We ran r2SCAN+rVV10 on aluminum-doped monoclinic ZrO2 (P21/c) with a dopant cation fraction of 12.5%, compensating oxygen vacancies at a site fraction of 3.12% and the dopants filling neighboring cation planes one by one along the polar phase's c direction (σ = 0, Zr28Al4O62 supercell) (remark: the monoclinic phase is strongly distorted) and found that its mean atomic charge of Al from Bader analysis is 2.59 e, its mean atomic charge of Zr from Bader analysis is 2.68 e and its mean atomic charge of O from Bader analysis is -1.38 e.